[r²SCAN] amorphous Ga2O3, Ga atom (bonded to 4 O; 3.76 Å from the defect) at an O vacancy holding one H (charge +1; as H on metal; the missing O was bonded to 4 Ga; nearest metals Ga at 1.8 Å, Ga at 2.1 Å, Ga at 2.2 Å, Ga at 2.3 Å and Ga at 3.4 Å) (remark: not checked against measurements; a learned potential made the glass; without the cell's charged background, about 0.2 eV higher per unit of positive charge; with the core hole its sign may differ): initial-state Ga 1s binding-energy shift (relative to its element's mean in the defect-free film) = -0.23 eV, initial-state Ga 1s binding-energy shift (relative to the same atom without the defect) = 0.04 eV
[r²SCAN] low-density amorphous structure of InGaZnO4 at 5.53 grams per cubic centimetre, Ga atom (bonded to 4 O; 3.02 Å from the defect) at interstitial H (charge +1; as a hydroxyl; nearest metals In at 2.5 Å, Zn at 2.6 Å, In at 2.6 Å, Zn at 2.7 Å and Ga at 2.9 Å) (remark: not checked against measurements; a learned potential made the glass; includes a lasting rearrangement of the glass; without the cell's charged background, about 0.2 eV higher per unit of positive charge; with the core hole its sign may differ): initial-state Ga 1s binding-energy shift (relative to its element's mean in the defect-free film) = -0.19 eV, initial-state Ga 1s binding-energy shift (relative to the same atom without the defect) = -0.06 eV